DFT results

Ni₄CoFe₃ (No. 6) by DFT (PBEsol) -> mean distance from Co to its 12 nearest neighbours 2.468 Å, mean distance from Ni to its 12 nearest neighbours 2.470 Å